We ran binary-encounter-Bethe (BEB) theory on Hartree-Fock orbitals with an ωB97M-V threshold on gaseous RhCl3 (name: rhodium trichloride) (remark: not checked against measurements; Hartree-Fock's electronic state may differ from DFT's; a ground state's spin is unsure) and found that its maximum total electron-impact ionization cross section is 13.8 Å² and its position of the maximum in the electron ionisation cross-section is 75 eV.

When H_O in low-density a-InGaZnO4 (5.53 g/cm³) (mean over 3 sites with 1 Ga + 2 Zn around the site) is calculated with HSE06 (remark: a learned potential made the glass; not checked against measurements), the Ea,min of the single hop from H on metal to hydroxyl, q = +1 is 1.30 eV.

We ran HSE06 on r²SCAN+rVV10 geometries on layered hexagonal (held flat) AlN with Mg on 16.7% of the cation sites and Ta on 8.33% of the cation sites (clamped to the wurtzite phase's (0001) plane at +2% biaxial strain, one quasi-random Al36Mg8Ta4N48 cell) (remark: not checked against measurements) and found that its energy relative to the wz film is 184.0 meV per formula unit.

We ran r²SCAN+rVV10 on an initially uncovered monoclinic-phase HfO2 (-111) facet following adsorption of 3.1 HBr per square nanometre (1.31 nm² cell) (remark: a rebuilt layer, which a real surface needn't reach; from a provisional projection) and found that its ICOHP(H-O), mean for added H bonded to 1 O is -9.00 eV and its mean H-O bond order (ICOBI) for added H bonded to 1 O is 0.75.

When the (101)[010] symmetric tilt GB in C11b-structured WSi2 is calculated with r²SCAN, the largest interstitial site radius, taken to the nearest atomic centre rather than the atom's surface is 2.15 angstrom.

When B on Si's site next to a vacancy of O in α-quartz SiO2 (P3221) (charge 0, C1 symmetry) is calculated with HSE06 at r²SCAN's lattice, the average B–O bond length over 3 bonds to the defect B is 1.363 angstrom.

We ran GGA-PBEsol on migration of the gallium interstitial in 4H-carborundum (P63mc, no. 186) (path: the lowest for long-range travel within one plane, charge +3) (remark: a rival form or path lies close; not checked against measurements) and found that its volume of migration, defined as +∂Em/∂p is 1.6 Å³, its ∂Em/∂ε_biax in the (001) plane, tensile strain positive is 79 meV/%, its min. dE_m/dε over orientations (uniaxial stress ∥ [100], tensile ε > 0) is 3 meV/% and its maximum strain derivative of the migration barrier over orientations, uniaxial stress along [100] (tensile strain positive) is 59 meV/%.

We ran r²SCAN+rVV10 on a shorted capacitor of wurtzite Al0.67Sc0.33N (0001) between Au(111) electrodes (8 cation planes thick, ordered alloy with zigzag chains of the rarer cation, fcc Au strained to fit the film, abrupt single-domain model) (remark: not checked against measurements; an electrode reconstructed) and found that its out-of-plane internal field E_int in the film (positive if parallel to the polarization) is -4.2 MV/cm.

When boron on the germanium site in alpha-quartz germanium(IV) oxide (charge +1, spin 1, about C1 symmetry, nucleus: O with 1 B at 1.38 Å and 1 Ge at 1.76 Å, 2.38 Å from the atom with the most spin) is calculated with HSE06 (remark: a lower, rearranged state exists), the l = 1 component of the spin population in the atom's PAW sphere is 0.069 electrons.

We ran r²SCAN on an interstitial H2O (molecular or as 2 OH) in a-In-Ga-Zn-O with In:Ga:Zn = 3:2:1 (charge 0, as two hydroxyls, with O bonded to Ga at 1.85 Å, In at 2.07 Å, and O bonded to Ga at 1.98 Å, In at 2.22 Å, In at 2.53 Å) (remark: a learned potential made the glass) and found that its highest harmonic vibrational frequency of the defect atoms (host fixed) is 3740 cm^-1 and its average Bader charge of those O atoms is -1.29 e.

We ran r²SCAN-D4//ωB97X-D3(BJ) on gaseous cyclohexanone and found that its ionization energy (adiabatic) is 8.63 eV.

When S in the symmetric tilt Σ3(111)/[1-10] GB of fcc Cu (one solute atom per 0.66 nm²) is calculated with RPBE (remark: only its sign in r2SCAN was checked against measurements), the Rice-Wang change in cleavage work per impurity atom (negative when embrittling), impurity at its minimum-energy site on either cleaved surface is -1.99 eV.

We ran r²SCAN + one-dimensional multiphonon theory with HSE06 coupling on a single vacancy in cubic diamond (carbon) (net spin 1 μB at charge +1 and 0 μB at charge 0) (remark: the spin is unsure; may be a broken-symmetry spin state; other routes probably dominate; such values missed their lab check badly, and real capture can be far faster) and found that its hole capture cross-section σp at room temperature via direct multiphonon emission, defect charge q = 0 before capture is 1.8e-16 cm².

When a free-standing Hf0.5Zr0.5O2 slab (parent phase: polar orthorhombic Pca21, orientation: (100), cation layers: 6) (polar axis c, Hf and Zr in alternate planes, with 2 HF taken up on each face per 26 Å² cell) is calculated with r²SCAN+rVV10 (remark: not checked against measurements), the in-plane surface stress τ in the direction of the 5.04 Å cell vector (positive in tension) is 0.07 N/m, the surface stress σs perpendicular to the 5.04 Å cell vector (negative if compressive) is -1.80 N/m and the magnitude of the surface stress fxy (x along the 5.04 Å cell edge) is 0.54 N/m.

We ran r²SCAN on r²SCAN+rVV10 geometries on an F atom (bonded to Hf, and to Mo of the surface; one of 2 alike) of intact adsorbed HfF4 on Mo(110), with half a layer of O in threefold hollows (2×1) (coverage 0.89 per nm²) and found that its F Bader charge (ground state) is -0.74 e, its q_Bader(F) with the core hole (hole charge included) is -0.03 e, its Bader electrons gained by the adsorbate upon core-hole creation (overestimates the charge transfer) is 0.28 and its range (max − min) of F 1s shifts over like atoms in the initial-state approximation is 0.30 eV.

We ran HSE06 on r²SCAN geometries on a Zn atom (bonded to 4 O; 2.66 Å from the defect) at interstitial H (charge +1; as a hydroxyl; nearest metals Zn at 2.5 Å, In at 2.5 Å, Zn at 2.7 Å, In at 2.8 Å and Ga at 3.5 Å) in a-In–Ga–Zn–O with cation ratio In:Ga:Zn = 3:1:2 (remark: such values missed their lab check; a learned potential made the glass; includes a lasting rearrangement of the glass) and found that its ⁶⁷Zn quadrupole coupling C_Q (eQV_zz/h) is -19.1 MHz.